DFT results

crystal  case  method  mean bond length ⟨r⟩ of the stretching bonds [Å]
SiO2(101) (α-cristobalite, 4.9 single silanols/nm²)  band of the O-H stretch of OH bonded to Hf (the highest in wavenumber of 3 such; one mode per cell) at the reacting site before the step Hf-O-H* + TiCl4 → Hf-O-TiCl3* + HCl (earlier: HfCl4 binds at O-H and loses Cl as HCl, then H2O replaces the grafted group's Cl with OH, releasing HCl (three times)), A_cell = 1.6 nm²  rev-vdW-DF2  0.964